Formula; Space group; Case; Functional; Remark; Result
Co2CuAl3; P4/mmm; (101) surface, 10.8 Å film; r2SCAN; doubtful: the cells may be in different spin or electronic states, so their differences needn't come from the stated change; work function Φ 4.11 eV
VHf2TaC4; R-3m; Zr substituting for Hf, 1 in 8; HSE12; -; DOS within ~0.4 eV of E_F 0.235 states/eV per atom
MgLu2TiO6; P21/c; -; SOGGA; -; average electron effective mass 1.68 m0
rubidium calcium hydride; Pm-3m; Y atom occupying a Ca lattice site, 1 in every 8 substituted; LAK; doubtful; "cell spin magnetic moment 0.263 μ_B; maximum local spin moment 0.079 μ_B"